Simulation summary

We ran RPBE on the (001) surface of CsRbAg2PdTe3 [P21/m] and found that its adsorption energy of intact O2 (RPBE) is -0.23 eV.